Simulation summary

Crystal & Space group & Method & Remark & Result \\
\hline
orthorhombic Sr$_2$Au$_2$AsPO$_8$ & Amm2, orthorhombic & r2SCAN+D3(BJ) & - & hole eff. mass (directional harmonic avg.) 1.217 m_0 \\
Ca4SbTe2Cl & I4/mmm & DFT-LDA & - & hole eff. mass (directional harmonic avg.) 0.448 m_0 \\
rhombohedral InAl$_4$P$_2$As$_3$ & R3m, rhombohedral & r2SCAN meta-GGA & - & hole eff. mass (directional harmonic avg.) 0.302 m_0 \\
NaLiSrSiO4 & I-4 & MS2 & - & hole eff. mass (directional harmonic avg.) 6.488 m_0 \\
tetragonal CsLiZnTe$_2$ & I$\bar{4}$m2, tetragonal & HLE16 & - & hole eff. mass (directional harmonic avg.) 0.861 m_0 \\
cubic Cs$_2$HgSe & Fm$\bar{3}$m, cubic & DFT (PBEsol) & - & hole eff. mass (directional harmonic avg.) 0.872 m_0; G$_{Hill}$ 8.30 GPa; aggregate Young's modulus Y (VRH) 21.31 GPa; elastic constant C$_{11}$ 22.24 GPa; elastic constant C$_{12}$ 13.57 GPa \\
Hf2H4Se3S & Cm & TASK & doubtful & hole eff. mass (directional harmonic avg.) 0.361 m_0 \\
orthorhombic YTiNO$_2$ & I2$_1$2$_1$2$_1$, orthorhombic & r2SCAN+D3(BJ) & - & hole eff. mass (directional harmonic avg.) 0.906 m_0 \\
tetragonal Mg$_2$In$_2$Br$_5$Cl & I4/mmm, tetragonal & DFT (PBEsol) & - & hole eff. mass (directional harmonic avg.) 0.632 m_0; G$_{Hill}$ 16.85 GPa; aggregate Young's modulus Y (VRH) 42.97 GPa; largest normal-mode wavenumber at the simulation cell's Brillouin-zone center 299.1 1/cm; Poisson's ratio ν$_H$ in the Hill approximation 0.275; polycrystalline longitudinal elastic wave velocity v$_l$ 3.564 km/s \\
orthorhombic BAl$_3$P$_3$As & Pmm2, orthorhombic & TASK & - & hole eff. mass (directional harmonic avg.) 0.347 m_0 \\
tetragonal Cs$_4$TeSe & P4/mmm, tetragonal & vdW-DF3-opt2 & doubtful & hole eff. mass (directional harmonic avg.) 1.927 m_0 \\
trigonal Mg$_3$Cd$_2$ZnS$_6$ & P3m1, trigonal & LMBJ & - & hole eff. mass (directional harmonic avg.) 0.872 m_0 \\
monoclinic Lu$_2$Hf$_2$O$_7$ & C2/m, monoclinic & BLYP & - & hole eff. mass (directional harmonic avg.) 1.691 m_0 \\
hexagonal Ca$_3$BSbO$_3$ & P6$_3$/mmc, hexagonal & AM05 & - & hole eff. mass (directional harmonic avg.) 0.603 m_0 \\
orthorhombic RbNaAuSb & Ama2, orthorhombic & DFT (PBEsol) & - & hole eff. mass (directional harmonic avg.) 0.521 m_0; G$_{Hill}$ 6.20 GPa; aggregate Young's modulus Y (VRH) 16.88 GPa; Poisson's ratio ν$_H$ in the Hill approximation 0.361; polycrystalline longitudinal elastic wave velocity v$_l$ 2.250 km/s \\
tetragonal RbNaLi$_2$S$_2$ & P4mm, tetragonal & r2SCAN meta-GGA & doubtful & hole eff. mass (directional harmonic avg.) 1.151 m_0 \\